According to r2SCAN+rVV10, the reaction 1/2 S2(g) → S(surface) on clean Au(100) surface after uptake of 11.9 S atoms/nm² (1.34 nm² surface cell) (remark: this method missed its lab check; a rebuilt layer, which a real surface needn't reach) has an avg. reaction energy, zero to current coverage of -0.94 eV and an avg. reaction energy, initial coverage 8.9 nm⁻², final coverage as stated of -0.59 eV.

According to r2SCAN with semicore states, an O atom (bonded to 1 In, 1 Ga and 2 Zn at 1.87 to 2.22 Å) in amorphous InGaZnO_x (In/Ga/Zn molar ratio 2/1/2) (quenched sample no. 7, free of defects) (remark: such values missed their lab check; a learned potential made the glass) has a C_Q(¹⁷O) of -4.06 MHz.

According to r2SCAN+rVV10, a neutral B atom on In's site in clean (2×2)-reconstructed InN(0001) with indium adatoms (1.30 nm² surface cell) (remark: its electronic state is in doubt) has a ⟨d(B–host)⟩ for B in atomic layer 3 of 1.66 angstrom.

According to r2SCAN-D4/SMD//B3LYP-D4, neutral hydrolysis of the Ge–N bond of GeF₃-NHGe(OH)₃ (a model cluster for the oxidized germanium nitride surface) in water (model with 3 extra explicit waters, reacting associatively in pure water) (remark: this method missed its lab check) has a Gibbs free energy barrier at 25 °C (largest rise from the reactants or any preceding minimum) of 43.4 kJ mol⁻¹ and a log₁₀(k_TST/s⁻¹) per bond (pure H₂O, 25 °C) of 5.2.

At the r2SCAN+rVV10 level, the band of the O-H stretch of OH bonded to Hf (one mode per cell) at the reacting site before the step O-H* + InMe3 → O-InMe2* + CH4 on hydroxylated m-HfO₂(1̄11) surface (OH coverage: 2.3 nm⁻² terminal, 2.3 nm⁻² bridging) (cell area 1.3 nm²) (remark: such values missed their lab check in r2SCAN+rVV10) shows a harmonic frequency of 3809 cm-1, a 0→1 transition wavenumber (Morse oscillator estimate) of 3623 cm-1 and a harmonic vibrational frequency upon H-to-D isotopic substitution of 2772 cm-1.

At the r2SCAN level, cleavage on the (01-12) plane of Mg [P63/mmc] (cut between atomic planes 0.63 Å apart) shows a traction at a rigid opening displacement of 1.4 Å of 6.31 GPa, a traction at a rigid opening displacement of 1.9 Å of 3.94 GPa, a traction at a rigid opening displacement of 2.6 Å of 2.04 GPa and a traction at a rigid opening displacement of 3.6 Å of 0.79 GPa.

At the rev-vdW-DF2 level, the reaction N2O* → N2* + O* on Ru(0001) precovered with 1.9 chd per nm² (1.59 nm² cell, chd: 1,3-cyclohexadiene) shows a dTS(N-O), breaking bond of 1.69 angstrom, an abs(ν_imag) at the TS, rigid slab of 442 cm-1, a net charge on the adsorbate at the saddle point (Bader partitioning) of -1.31 e and a ZPVE correction to the forward barrier height of -0.03 eV.

According to binary-encounter-Bethe (BEB) theory on G0W0 levels//ωB97X-D3(BJ), gaseous Si(OH) (name: hydroxosilicon) (remark: not checked against measurements) has an electron energy at which the ionization cross section peaks of 63 eV.

According to PW6B95-D3(BJ)//ωB97X-D3(BJ), the gas-phase ligand exchange BBr3 + AlI3 → BBr2I + AlBrI2 (remark: not checked against measurements) has a H(TS) − ΣH(isolated starting reactants) at 298 K for step 1 of 2 on the singlet path of -24.6 kJ mol⁻¹.

According to HSE06, Cu interstitial inside the layer of free-standing monolayer 2H-MoSe₂ (remark: the same atoms are lower as another defect; the spin is unsure; such sites, shapes and spins missed their lab check) has a M_tot (spin only, q = +1) of 2 Bohr magnetons.

According to PBE0-D3(BJ) on r2SCAN+rVV10 geometries, the reaction Si-O + CH3OH → Si-OCH3 + H-O of one molecule with one Si-O bond in carbon-bridged OSG (SiCOH) with bridging CH₂:O = 1:3 (model Si₃₂C₁₆O₄₈H₃₂) (one bond chosen as representative, 1.62 Å long, coordination 3 O + 1 C at the attacked Si and 2 Si at the leaving O, angle at that O 133°) (remark: not checked against measurements; the glass is a bond-switching model) has an E(pre-reaction complex) − E(empty glass) − E(free molecule) of -0.66 eV.

According to BEEF-vdW on rev-vdW-DF2 geometries, an ordered monolayer of the alcohol C12H26O (R-OH → RO* + H*, R = dodecyl, H* on a surface anion) on bare rutile SnO₂(110) (4.66 molecules/nm², 2 per cell) (remark: this kind of calculation missed its lab check; sensitive to the slab's thickness; such changes were mostly too negative; protons moved, so the layer isn't quite the equation's product) has a vacuum level shift ΔE_vac on coating, excluding band bending of -2.08 eV.